DFT results

Pt (001) surface, 9.9 Å thick film
functional: MACE-MPA-0 (machine-learned potential)
surface energy: 2.0 J/m2
experiment: Pt (Fm-3m): mean surface energy = 2.28 J/m² (polycrystal)

FeTi2P2Cl2 (010) surface (No. 8), 8.2 Å thick film
functional: DFT-r2SCAN
remark: doubtful: it includes the strain energy of another functional's geometry
surface energy: 0.6 J/m2

In2AlAs3 (010) surface (No. 44), 18.9 Å thick film
functional: WC
remark: doubtful: it includes the strain energy of another functional's geometry
surface energy: 0.6 J/m2

fluorite-type CoSi2 (111) surface (No. 225), 12.3 Å thick film
functional: optB88-vdW
remark: doubtful: it includes the strain energy of another functional's geometry
surface energy: 1.6 J/m2